Crystal & Symmetry & Functional & ε_∞ \\
\hline
KBrF4 & I4/mcm & DFT (r2SCAN) & 2.30 \\